compound & symmetry & system & functional & remark & result \\
\hline
antipolar o-HfO$_{2}$ (Pbca) with 3.12% of cation sites occupied by Lu and 3.12% by Ta & - & fully relaxed, single Hf$_{30}$LuTaO$_{64}$ SQS & r2SCAN+rVV10 & - & Bader charge of Lu (average) 2.22 e; Bader charge of Hf (average) 2.73 e; Bader charge of Ta (average) 3.04 e; Bader charge of O (average) -1.36 e \\
Σ3 (111)[1-10] symmetric tilt grain boundary of CsCl-structured NiAl with substitutional Mn on Ni sites & - & 1.76 at/nm² of solute & PBEsol & not checked against measurements & segregation energy relative to the equivalent site in bulk NiAl (negative if bound), most stable site -0.28 eV \\
beta-Si3N4 & P63/m & O on N's site next to interstitial O, charge 0, spin 1/2, on the N site with 3 Si at a mean 1.73 Å, about Cs symmetry, nucleus: O with 1 Si at 1.64 Å, part of the defect and with the most spin & r2SCAN on HSE06 geometries & - & electric quadrupole interaction constant eQV_zz/h of O-17 -9.86 MHz; net unpaired spin inside the atomic Voronoi polyhedron 0.614 electrons \\
zinc-blende ZnS & F-43m & vacancy of S, in its lowest form at each charge & HSE06 & not checked against measurements & change in charged-state formation energy at E$_{F}$ = VBM, q = +2, hydrostatic ΔV/V = -1.5% 152 meV; change in charged-state formation energy at E$_{F}$ = VBM, q = +2, hydrostatic ΔV/V = +1.5% -153 meV; strain-induced change in formation energy of the defect in charge state +2 with the Fermi level at the valence band maximum, most favourable orientation, (001) biaxial strain of -2% 258 meV; strain-induced change in formation energy of the defect in charge state +2 with the Fermi level at the valence band maximum, most favourable orientation, (001) biaxial strain of +2% 1 meV; formation energy at -1% strain under [110] uniaxial stress relative to the unstrained crystal, charge state +2, energetically most favourable orientation, Fermi level at the valence band maximum 124 meV; formation energy at +1% strain under [110] uniaxial stress relative to the unstrained crystal, charge state +2, energetically most favourable orientation, Fermi level at the valence band maximum 6 meV \\